Crystal & Symmetry & Case & Method & Remark & Result & lab value \\
\hline
Cu5Al & F-43m & - & DFT (PBEsol) & - & bulk modulus 145 GPa & - \\
monoclinic Al2CuISe3 & Cm & pressurized to 2 GPa & DFT-LDA & - & atomic volume 23.2 A^3/atom & - \\
Cu2GeSSe2 & Cmc21 & - & r2SCAN meta-GGA & without LO-TO splitting & highest phonon wavenumber at q = 0 (without LO–TO splitting) 320 cm^-1 & - \\
monoclinic AsGaIn3P3 & Pm & -2.25% biaxial (001) strain at constant perpendicular cell length & TM & - & calculated band-gap energy 0.86 eV & - \\
cubic CaSiO3 perovskite & Pm-3m & +1% uniaxial strain along [001] & rigid-ion Morse (force field) & without LO-TO splitting & highest phonon wavenumber at q = 0 (without LO–TO splitting) 828 cm^-1 & - \\
cubic PdSiV6 & Pm-3 & - & DFT-LDA & - & lowest zone-center optical phonon frequency (negative if imaginary) 139.6 cm^-1 & - \\
trigonal La4S3Sb2 & P-3m1 & - & PET-OMAD-S+D3(BJ) (machine-learned potential) & - & atomic volume 29.7 A^3/atom & - \\
hexagonal AuO2Rh & P63/mmc & - & PBEsol+DMFT & - & largest screened d-shell local moment in the paramagnetic phase 0.000 μ_B; highest instantaneous on-site magnetic moment of the d electrons 1.009 μ_B & - \\
rhombohedral AlCdPSe & R3m & - & LMBJ & - & average electron effective mass 0.19 m_0 & - \\
trigonal CdNa2STe & P3m1 & shear strain of +2.25% between the [1-100] and [0001] directions & DFT (PBEsol) & without LO-TO splitting & highest phonon wavenumber at q = 0 (without LO–TO splitting) 252 cm^-1 & - \\
OsRuP4 & P2/m & - & OFR2 & - & calculated band-gap energy 0.67 eV & - \\
rhombohedral Al4As7In4N & R3m & pressurized to 1 GPa & MACE-MPA-0+D3(BJ) (machine-learned potential) & without LO-TO splitting & highest phonon wavenumber at q = 0 (without LO–TO splitting) 684 cm^-1 & - \\
CuI & F-43m & on the lattice of CuAt & HSEsol & - & calculated band-gap energy 2.37 eV & unstrained CuI (F-43m): band gap 3.1 eV (approximate value) \\
rhombohedral BiI6In2Rb & R3 & - & HISS & - & atomic volume 49.4 A^3/atom & - \\
BeO & P42/mnm & at 5 GPa & DFT (PBEsol) & - & lowest zone-center optical phonon frequency (negative if imaginary) 173.4 cm^-1; average κL at 300 K 249.2 W m-1 K-1; lattice contribution to the thermal conductivity normal to the c axis at 300 K 200.6 W m-1 K-1; c-axis phonon thermal conductivity κph at T = 300 K 346.4 W m-1 K-1; average lattice thermal conductivity of the isotopically pure crystal at 300 K 251.8 W m-1 K-1 & BeO (P63mc) at ambient pressure: thermal conductivity 272 W/(m K) (ceramic, 300 K, 2% porosity), thermal conductivity 210 W/(m K) (300 K); BeO (bromellite, P63mc) at ambient pressure: thermal conductivity 370 W/(m K) (in the basal plane) \\
trigonal AlFS & P3m1 & - & r²SCAN+rVV10 & - & atomic volume 18.9 A^3/atom & - \\